First-principles data

compound; system; functional; remark; result
the reaction CH2CHCCH* → CHCHCCH* + H* on Rh(211); -; RPBE//rev-vdW-DF2; not checked against measurements; Δ_rE for separately adsorbed species 0.07 eV
decomposition of surface-bound CCHCHCCCH₂CC to surface-bound CCHCHCCCHCC and hydrogen adatom on Ir(211); -; optB88-vdW//rev-vdW-DF2; not checked against measurements; Δ_rE for separately adsorbed species 0.15 eV
H-terminated Si(001)-(2×1) except at the reaction site; reaction Cl* + H* → HCl(g) (recombinative desorption) with one atom from each of two neighbouring top atoms that aren't dimerised (GeH-Cl and GeH-H), 2.36 nm² cell; ωB97M-V//r2SCAN+rVV10 with a CCSD(T) cluster correction; "not checked against measurements; the surface rearranged as it relaxed"; "reaction energy to the separated products 0.40 eV; ΔE_rxn (adsorbed products, before desorption) 0.25 eV; energy of desorption of the gaseous product 0.15 eV"
dissociation step *Ru(C₂H₅)(CO) → *Ru(C₂H₅) + *CO on the (10-15) facet of Ru; -; RPBE//rev-vdW-DF2; this method puts whole depositions too far uphill; Δ_rE for separately adsorbed species 0.05 eV
decomposition of surface-bound CH₂CHCH₂ to surface-bound CH₂CCH₂ and hydrogen adatom on Mo(321); -; RPBE//rev-vdW-DF2; not checked against measurements; Δ_rE for separately adsorbed species 0.24 eV
the reaction AlCpI* → AlI* + (Cp)* on Al/Sc-terminated Al3Sc(111); -; optB88-vdW//rev-vdW-DF2; this method puts whole depositions too far uphill; Δ_rE for separately adsorbed species -0.53 eV
cyclo[CH(O)CHCHCHCHCHCHCH](ads) + O(ads) → cyclo[C(O)CHCHCHCHCHCHCH](ads) + OH(ads) on Cu(111); -; r2SCAN+rVV10//rev-vdW-DF2; not checked against measurements; Δ_rE for separately adsorbed species -1.21 eV
W(110) (clean surface); "reaction [S]* + HfCp2Cl2 → Cl* + [S]Hf(C5H5)2Cl* (HfCp2Cl2 = dichlorobis(cyclopentadienyl)hafnium) at a full inhibitor layer of butanethiol (bound by BuSH → C4H9* + S* + ½ H2; 2.7 per nm²), 1.48 nm² cell"; rev-vdW-DF2//r2SCAN+rVV10; "not checked against measurements; the separated products may be too high"; overall reaction energy, separated reactants to separated products 3.84 eV